* Rh(CH$_2$CHCH$_2$)$_3$* on H-precovered Rh(111), 5.1 H nm⁻², periodic surface cell of 1.57 square nanometres: optB88-vdW//rev-vdW-DF2 (remark: the same calculation in rev-vdW-DF2 missed its lab check on clean surfaces) binding energy to the surface (negative if bound) -1.33 eV
* CH2 adsorbed on Ru(0001), with a full layer of H in fcc hollows, coverage 0.99 per nm², intact: rev-vdW-DF2 (remark: not checked against measurements; a bond of the surface opens) ΔE$_{ads}$ (negative means binding) -4.05 eV
* SiH$_3$ on the 0.25 ML fcc-O (2×2) precovered Ir(111) surface, intact molecule, surface coverage 0.98 nm^-2: rev-vdW-DF2 (remark: not checked against measurements; at best metastable, as a reacted form is lower in r2SCAN+rVV10) ΔE$_{ads}$ (negative means binding) -2.75 eV
* atomic N adsorbed on amorphous Si3N4 with 4.3 NH2 and 4.3 NH per nm², coverage 0.86 per nm²: r2SCAN+rVV10 (remark: not checked against measurements; one small patch, and a learned potential made the glass; the surface is metastable, as it has a lower form; a bond of the surface opens) ΔE$_{ads}$ (negative means binding) -3.01 eV, binding energy relative to ½ N$_2$ (negative = more stable than ½ N$_2$) 1.78 eV